First-principles data

With DFT-r2SCAN, we obtain for TiVB3 (space group I41/amd) (no spin) a heat of formation of -1.0 eV atom⁻¹.
Calculations on Sr<sub>7</sub>Ag<sub>7</sub>CuHg(AsO<sub>4</sub>)<sub>8</sub> (space group P1, triclinic) with r2SCANh yield a calculated E<sub>g</sub> of 1.6 eV.
Calculations on the (100) surface plane of ScNi<sub>4</sub>Sn intermetallic (space group F-43m, cubic) (no spin) with DFT-r2SCAN yield a surface energy of 1.8 J/m2.
With DFT-r2SCAN, we obtain for the (100) surface plane of YNi<sub>4</sub>In intermetallic (space group F-43m, cubic) a H adsorption energy (r2SCAN) of -0.69 eV, a r2SCAN-calculated adsorption energy E<sub>ads</sub> for NH<sub>2</sub> of -0.85 eV and a r2SCAN adsorption energy of H relative to that of NH<sub>2</sub> of 0.16 eV.
Calculations on Na7Pr16MnRu7SiO48 (space group P-1) with r2SCAN+U yield an atomic volume of 13 A^3/atom.
With r2SCAN+rVV10, we obtain for niobium vanadium oxide (NbVO<sub>5</sub>) (space group P2<sub>1</sub>/m, monoclinic) a bulk elastic modulus of 60 GPa.
With r2SCAN+rVV10, we obtain for Sc<sub>5</sub>GeNb<sub>18</sub>S<sub>36</sub> (space group P312, trigonal) a bulk elastic modulus of 91 GPa.
Calculations on CaLaMgTaO6 (space group Pc) with DFT-r2SCAN yield a G of 84 GPa and an E-modulus of 213 GPa.